DFT results

the reaction cyclo[C(CH3)(O)CHCHCHCH]* → (MeCp)* + O* on Ir(111) by harmonic transition-state theory on RPBE//rev-vdW-DF2 → lg(k_fwd/s⁻¹) at 200 °C 2.6, lg(k_fwd/s⁻¹) at 300 °C 4.4, lg(k_fwd/s⁻¹) at 400 °C 5.8, 300 °C reverse rate constant per site at unit coverages, log10(k/s⁻¹) 1.7
F loss from SiHF* to give SiH* and F* on the Si-terminated (111) facet of C54-type TiSi2 already carrying 17.6 Si adatoms per nm², 1.36 nm² cell by harmonic transition-state theory on r2SCAN+rVV10//rev-vdW-DF2 (remark: the same calculation in rev-vdW-DF2 missed its lab check on clean surfaces' barriers; the surface itself rearranges; the layer rearranges into a lower form than its reference; the layer has a lower arrangement that the search missed; the search may have missed a lower arrangement of the layer) → lg(k_fwd/s⁻¹) at 200 °C -0.2, lg(k_fwd/s⁻¹) at 300 °C 2.1, lg(k_fwd/s⁻¹) at 400 °C 3.7
H2_ad → 2 H_ad on Mo(110) with a preadsorbed Cl layer of 8.9 atoms nm⁻², 1.12 nm² cell by harmonic transition-state theory on RPBE//rev-vdW-DF2 → lg(k_fwd/s⁻¹) at 200 °C 0.7, lg(k_fwd/s⁻¹) at 300 °C 2.2, lg(k_fwd/s⁻¹) at 400 °C 3.2, log10 of the unblocked reaction probability per gas-surface encounter at 300 °C (no blocking by the layer) -9.9
reaction Al(EtCp)* → Al* + (EtCp)* on Al/Ni-terminated NiAl(110) by harmonic transition-state theory on r2SCAN+rVV10//rev-vdW-DF2 (remark: the same calculation in rev-vdW-DF2 missed its lab check on barriers) → lg(k_fwd/s⁻¹) at 200 °C -8.4, lg(k_fwd/s⁻¹) at 300 °C -4.7, lg(k_fwd/s⁻¹) at 400 °C -2.0, 300 °C reverse rate constant per site at unit coverages, log10(k/s⁻¹) 7.7, common logarithm of the reaction probability per molecule striking the surface from the gas at 300 °C 0.0
reaction Cu(acac)* → Cu(CH3C(O)CHC(CH2)O)* + H* on Al-terminated θ-CuAl2(001), acac: acetylacetonate by harmonic transition-state theory on rev-vdW-DF2 (remark: this method missed its lab check on barriers; the surface itself rearranges) → lg(k_fwd/s⁻¹) at 200 °C 0.0, lg(k_fwd/s⁻¹) at 300 °C 2.4, lg(k_fwd/s⁻¹) at 400 °C 4.1, 300 °C reverse rate constant per site at unit coverages, log10(k/s⁻¹) 4.8
HCOOH* dissociation to COOH* + H* at the (111) surface of rhodium by harmonic transition-state theory on rev-vdW-DF2 (remark: this method missed its lab check on barriers; the saddle is mainly another motion than the bond's breaking) → lg(k_fwd/s⁻¹) at 200 °C 8.2, lg(k_fwd/s⁻¹) at 300 °C 9.0, lg(k_fwd/s⁻¹) at 400 °C 9.6, 300 °C reverse rate constant per site at unit coverages, log10(k/s⁻¹) 3.6, common logarithm of the reaction probability per molecule striking the surface from the gas at 300 °C -1.2
CNC(CH3)(O)NC* dissociation to CNC(CH3)NC* + O* at the (111) surface of nickel by harmonic transition-state theory on rev-vdW-DF2 (remark: this method missed its lab check on barriers) → lg(k_fwd/s⁻¹) at 200 °C 11.0, lg(k_fwd/s⁻¹) at 300 °C 11.3, lg(k_fwd/s⁻¹) at 400 °C 11.5, 300 °C reverse rate constant per site at unit coverages, log10(k/s⁻¹) -1.2
elementary step *WO2Cl2 + *AlH3 → *AlH3Cl + *WO2Cl on the W(110) surface by harmonic transition-state theory on RPBE//rev-vdW-DF2 (remark: a pose with a barely broken bond is lower) → log10(kf/s⁻¹) at 200 °C, per site at unit coverages -0.1, log10(kf/s⁻¹) at 300 °C, per site at unit coverages 2.1, log10(kf/s⁻¹) at 400 °C, per site at unit coverages 3.6
reaction RuO(chd)* → Ru(chd)* + O* on Ru(0001), chd: 1,3-cyclohexadiene by harmonic transition-state theory on RPBE//rev-vdW-DF2 (remark: the barrier may be far too high, as the path may not begin at the reactant's lowest pose) → lg(k_fwd/s⁻¹) at 200 °C 13.0, lg(k_fwd/s⁻¹) at 300 °C 13.1, lg(k_fwd/s⁻¹) at 400 °C 13.1, 300 °C reverse rate constant per site at unit coverages, log10(k/s⁻¹) 6.9
the reaction Cu(hfac)(cod)* → Cu(CF3C(O)CC(CF3)O)(cod)* + H* on Cu(111), cod: 1,5-cyclooctadiene, hfac: hexafluoroacetylacetonate by harmonic transition-state theory on RPBE//rev-vdW-DF2 (remark: only an estimate, as no saddle converged; the reactant is unbound in this method, so this means little) → lg(k_fwd/s⁻¹) at 200 °C -6.8, lg(k_fwd/s⁻¹) at 300 °C -3.3, lg(k_fwd/s⁻¹) at 400 °C -0.8
splitting of surface-bound SiF3I into surface-bound SiF3 and one iodine adatom on the nickel/silicon-terminated (010) face of NiSi (b the shortest axis, c the longest) by harmonic transition-state theory on rev-vdW-DF2 (remark: this method missed its lab check on barriers) → lg(k_fwd/s⁻¹) at 200 °C 9.5, lg(k_fwd/s⁻¹) at 300 °C 10.0, lg(k_fwd/s⁻¹) at 400 °C 10.3, 300 °C reverse rate constant per site at unit coverages, log10(k/s⁻¹) -1.2, common logarithm of the reaction probability per molecule striking the surface from the gas at 300 °C -3.0
conversion of the adsorbed aluminum complex Al(acac)(CH3) to Al(CH3)* and acac* on RhAl(110) terminated by a plane of aluminum and rhodium atoms, acac: acetylacetonate by harmonic transition-state theory on r2SCAN+rVV10//rev-vdW-DF2 (remark: the same calculation in rev-vdW-DF2 missed its lab check on barriers) → lg(k_fwd/s⁻¹) at 200 °C -2.3, lg(k_fwd/s⁻¹) at 300 °C 0.9, lg(k_fwd/s⁻¹) at 400 °C 3.2, 300 °C reverse rate constant per site at unit coverages, log10(k/s⁻¹) 7.2